Computed values

Crystal; Theory; Result
doped GaP layer (d = 0.95 µm, N = 1·10¹⁵ cm⁻³); VASP (mBJ); "BV 51.8 V; electron vd at breakdown 0.664 10⁷ cm/s"
doped Ga4AsP3 layer (d = 0.5 µm, N = 1·10¹⁵ cm⁻³); VASP (mBJ); "BV 28.3 V; electron vd at breakdown 0.599 10⁷ cm/s; field at which a hole creates 10⁴ electron–hole pairs per centimetre travelled 0.495 MV/cm"
20 µm of 3C-SiC, doped to 4e15 cm⁻³; PBE bands corrected to HSE06 with PBE electron-phonon scattering, in energy-diffusion and device equations; "BV 963 V; peak E-field at breakdown 1.16 MV/cm"
10 µm, 2×10¹⁵ cm⁻³ doped 3C-BN drift region; PBE bands corrected to HSE06 with PBE electron-phonon scattering, in energy-diffusion and device equations; BV 3570 V
10 µm of 3C-C, doped to 5e15 cm⁻³; VASP (mBJ); "BV 2100 V; electron vd at breakdown 1.76 10⁷ cm/s; Eth,h 7.11 eV"
20 µm, 9×10¹⁵ cm⁻³ doped 3C-AlGa3N4 drift region; PBE bands corrected to HSE06 with PBE electron-phonon scattering, in energy-diffusion and device equations; "BV 1590 V; peak E-field at breakdown 2.38 MV/cm"
20 µm of 3C-AlGaN2, doped to 4e15 cm⁻³; VASP (mBJ); "BV 5530 V; tunneling current density at breakdown (log10) -12 A/cm²; field giving 10⁴ impact ionizations per electron per centimeter 4.12 MV/cm; electron vd at breakdown 0.834 10⁷ cm/s; Eth,h 5.30 eV"
2H-AlGaN2 with a thickness of 20 µm and a doping density of 2.4 × 10¹⁶ cm⁻³; VASP (PBE); "BV 1220 V; peak E-field at breakdown 3.49 MV/cm; tunneling current density at breakdown (log10) -3.83 A/cm²; Eth,h 4.01 eV"
doped AlIn3As3P layer (d = 0.5 µm, N = 1·10¹⁵ cm⁻³); VASP (PBE); "BV 16.6 V; tunneling current density at breakdown (log10) 4.65 A/cm²; impact ionisation threshold for electrons 2.62 eV; electron vd at breakdown 0.523 10⁷ cm/s"
doped GaAs layer (d = 0.8 µm, N = 1·10¹⁵ cm⁻³); VASP (mBJ); "BV 27.4 V; impact ionisation threshold for electrons 2.98 eV; electron vd at breakdown 0.498 10⁷ cm/s"
20 µm of 2H-GaN, doped to 4e15 cm⁻³; VASP (mBJ); "BV 3420 V; field giving 10⁴ impact ionizations per electron per centimeter 4.12 MV/cm; electron vd at breakdown 0.947 10⁷ cm/s"
doped InP layer (d = 0.95 µm, N = 1·10¹⁵ cm⁻³); VASP (PBE); "BV 34.5 V; tunneling current density at breakdown (log10) 1.57 A/cm²; field at which a hole creates 10⁴ electron–hole pairs per centimetre travelled 0.300 MV/cm"
9-µm-thick wurtzite BN drift layer doped at 2×10¹⁵ cm⁻³; PBE bands corrected to HSE06 with PBE electron-phonon scattering, in energy-diffusion and device equations; "BV 4060 V; peak E-field at breakdown 4.75 MV/cm"
doped Al2Ga2As3P layer (d = 1.15 µm, N = 1·10¹⁵ cm⁻³); VASP (PBE); "BV 44.0 V; tunneling current density at breakdown (log10) -15.4 A/cm²; impact ionisation threshold for electrons 2.55 eV"
doped Al2AsP layer (d = 1 µm, N = 1·10¹⁵ cm⁻³); VASP (mBJ); "BV 63.7 V; impact ionisation threshold for electrons 3.76 eV"
6 µm, 2×10¹⁵ cm⁻³ doped 3C-BP drift region; VASP (mBJ); "BV 420 V; field giving 10⁴ impact ionizations per electron per centimeter 1.00 MV/cm; electron vd at breakdown 1.27 10⁷ cm/s"
0.8 µm of (GeSi)(Si), doped to 2e15 cm⁻³; VASP (PBE); "BV 20.0 V; electron vd at breakdown 0.891 10⁷ cm/s; field at which a hole creates 10⁴ electron–hole pairs per centimetre travelled 0.263 MV/cm"
doped Al3InAsP3 layer (d = 1.5 µm, N = 1·10¹⁵ cm⁻³); diode avalanche simulation with ionisation coefficients from HSE06-matched PBE bands and PBE phonons; BV 91.2 V
doped AlGaP2 layer (d = 1.15 µm, N = 1·10¹⁵ cm⁻³); diode avalanche simulation with ionisation coefficients from HSE06-matched PBE bands and PBE phonons; BV 64.5 V
20 µm of 2H-BAs, doped to 3.7e15 cm⁻³; PBE bands corrected to HSE06 with PBE electron-phonon scattering, in energy-diffusion and device equations; "BV 404 V; peak E-field at breakdown 0.757 MV/cm"